DFT results

- LiGaSe2 (I-42d): LDA highest Gamma-point phonon wavenumber of the calculated cell 365.5 cm^-1
- bismuth oxytelluride (Bi2O2Te) (I4/mmm): r2SCAN highest Gamma-point phonon wavenumber of the calculated cell 475.4 cm^-1
- HfVI6 (C2/m), (0001) in-plane biaxial strain of +1.5%, no out-of-plane cell relaxation: rVV10 highest Gamma-point phonon wavenumber of the calculated cell 202.1 cm^-1, largest local spin magnetic moment μ_spin 2.501 μ_B, energy difference ΔE with respect to the unstrained lattice 1.692 meV/atom, mean in-plane stress (negative in compression) 0.462 GPa
- PZT 50/50 (Pb2ZrTiO6) (Pm): r2SCAN highest Gamma-point phonon wavenumber of the calculated cell 782.0 cm^-1
- Sr2CuO2Se (P4/mmm): SevenNet-0 (machine-learned potential) highest Gamma-point phonon wavenumber of the calculated cell 509.3 cm^-1
- CsRbAs2H2 (Cm): PBEsol (remark: doubtful: it relaxed to a cell whose proportions differ from the given one's by over 8%) highest Gamma-point phonon wavenumber of the calculated cell 1939 cm^-1, mixing energy relative to CsAsH and RbAsH in the C2/m structure 4.276 meV/atom
- HgMg3TeSe3 (R3m): r2SCAN highest Gamma-point phonon wavenumber of the calculated cell 289.9 cm^-1, mixing energy relative to HgMg3Se4 and HgMg3Te4 in the P-43m structure 13.17 meV/atom
- CuGaW2O8 (C2/c): PBEsol highest Gamma-point phonon wavenumber of the calculated cell 857.9 cm^-1
- BaTaN3 (Cmcm): PBEsol highest Gamma-point phonon wavenumber of the calculated cell 1156 cm^-1
- Ag4Sn2S2Te3Se (P1): r2SCAN highest Gamma-point phonon wavenumber of the calculated cell 282.7 cm^-1, mixing energy relative to Ag2SnSSe2 and Ag2SnSTe2 in the Cmc21 structure 2.227 meV/atom
- Bi2SeSTe (Cm): SevenNet-l3i5+D3(BJ) (machine-learned potential) highest Gamma-point phonon wavenumber of the calculated cell 224.4 cm^-1, mixing energy relative to Bi2Se2Te and Bi2S2Te in the R-3m structure 1.021 meV/atom
- germanium dioxide (GeO2) (Cmc2_1): r²SCAN+rVV10 highest Gamma-point phonon wavenumber of the calculated cell 704.9 cm^-1
- SrCaAlTaO6 (F-43m): r2SCAN highest Gamma-point phonon wavenumber of the calculated cell 895.7 cm^-1
- Ag2GaBSe2S2 (C2): PBEsol highest Gamma-point phonon wavenumber of the calculated cell 625.3 cm^-1, mixing energy relative to Ag2GaBS4 and Ag2GaBSe4 in the I-4 structure 2.123 meV/atom, directional harmonic mean hole mass ⟨1/m_h*⟩⁻¹ 0.680 m_0
- Cu4Ag (C2/m): EAM (force field) highest Gamma-point phonon wavenumber of the calculated cell 247.5 cm^-1
- Li2MnSnSe4 (I-4), -1.5% isotropic strain within the (001) plane: PBEsol highest Gamma-point phonon wavenumber of the calculated cell 357.4 cm^-1, largest local spin magnetic moment μ_spin 4.126 μ_B, energy difference ΔE with respect to the unstrained lattice 1.006 meV/atom, mean in-plane stress (negative in compression) -0.444 GPa
- aluminum nitride (AlN) (P4_2/mnm): vdW-DF3-opt2 highest Gamma-point phonon wavenumber of the calculated cell 804.7 cm^-1
- Rb2NaRhH6 (P-3m1): r2SCAN highest Gamma-point phonon wavenumber of the calculated cell 1825 cm^-1
- N2H8AtCl (F-43m): PET-MAD-S 1.6 (machine-learned potential) highest Gamma-point phonon wavenumber of the calculated cell 3273 cm^-1, mixing energy relative to NH4At and NH4Cl in the P-43m structure 26.93 meV/atom
- Cs2NaInBr6 (Fm-3m): r²SCAN+D3(BJ) highest Gamma-point phonon wavenumber of the calculated cell 186.3 cm^-1
- PtMg2 (Fm-3m): HSE06 highest Gamma-point phonon wavenumber of the calculated cell 298.9 cm^-1
- SiGe (P21): PBEsol highest Gamma-point phonon wavenumber of the calculated cell 472.2 cm^-1, alloy formation energy referenced to the P43212 phases of germanium and silicon 24.64 meV/atom
- MgCd3S4 (I-42m): PET-MAD-S 1.6 (machine-learned potential) highest Gamma-point phonon wavenumber of the calculated cell 341.4 cm^-1
- MgNiO2 (Pmmm), -4.5% uniaxial strain along [001], other dimensions held: PET-OMat-S (machine-learned potential) highest Gamma-point phonon wavenumber of the calculated cell 610.2 cm^-1, energy difference ΔE with respect to the unstrained lattice 20.08 meV/atom, uniaxial stress (+ tensile, − compressive) -16.73 GPa